* Rb2PtSeS (space group Imm2): r2SCAN+rVV10 bulk over shear modulus 1.98, longitudinal sound speed 3.30 km/s, transverse sound speed 1.81 km/s, mean sound speed 2.02 km/s, Debye temperature 200 K, minimum lattice thermal conductivity 0.43 W/(m K)
* orthorhombic Ni2MnY2 (space group Immm): DFT-r2SCAN field gradient Vzz (Ni) 2.73 ×10²¹ V/m², field gradient's asymmetry (Ni) 0.07, quadrupole coupling size (Ni) 10.7 MHz, highest NQR line (Ni) 5.35 MHz
* trigonal GaLaGe (space group P3m1): DFT-r2SCAN states at the Fermi level per eV per atom of its element (La 5d) 0.18, states at the Fermi level per eV per atom of its element (La 4f) 0.072, states at the Fermi level per eV per atom of its element (Ga 4s) 0.030, states at the Fermi level per eV per atom of its element (Ga 4p) 0.098, states at the Fermi level per eV per atom of its element (Ge 4s) 0.023, states at the Fermi level per eV per atom of its element (Ge 4p) 0.070
* cubic Ir3Ge7 (space group Im-3m): DFT-r2SCAN electrons per atom (filled shells, Ir 5d) 8.0, band centre from the Fermi level (filled shells, Ir 5d) -4.10 eV, electrons per atom (filled shells, Ge 4s) 1.5, band centre from the Fermi level (filled shells, Ge 4s) -9.01 eV, electrons per atom (filled shells, Ge 4p) 2.6, band centre from the Fermi level (filled shells, Ge 4p) -4.42 eV
* rhombohedral PaPm3Rb3S8 (space group R-3m): r2SCAN+rVV10 shifted to the HSE06 gap refractive index at 589 nm (across c) 2.17, refractive index at 589 nm (along c) 2.02
* TaNb4Cu4Si4 (space group I4/m): DFT-r2SCAN states at Fermi level with spin-orbit coupling 0.28 per eV per atom, cohesive energy with spin-orbit coupling 5.71 eV/atom
* orthorhombic Pd2MoSi3 (space group Pmc21): DFT-r2SCAN states at the Fermi level 0.27 per eV per atom
* monoclinic Mn2Sc2Si2C (space group C2/m): DFT-r2SCAN volume 14 Å³/atom
* rhombohedral Sn4Ir2Rh (space group R-3m): DFT-r2SCAN resistivity times mean free path along worst axis 47.9 ×10⁻¹⁶ Ω m²
* hexagonal ZnYGe (space group P-6m2): DFT-r2SCAN plasma frequency 4.36 eV, rms Fermi velocity 6.13 ×10⁵ m/s, resistivity times mean free path 16.4 ×10⁻¹⁶ Ω m², lowest plasma frequency 3.93 eV, highest plasma frequency 4.56 eV, resistivity times mean free path along best axis 15.6 ×10⁻¹⁶ Ω m²
* LiCa2Rh3 (space group R-3m): DFT-r2SCAN width of hyperbolic range 0.10 eV, mean interband ε2 from 800 to 2500 nm 31
* TiMnGa2 (space group P4/mmm): DFT-r2SCAN permittivity at 633 nm (ε1) 4.1, permittivity at 633 nm (ε2) 19